1. AlBN2 (space group P3m1), -1.6% biaxial strain in the (0001) plane: SCAN calculated lowest direct band-gap energy E_dir 5.861 eV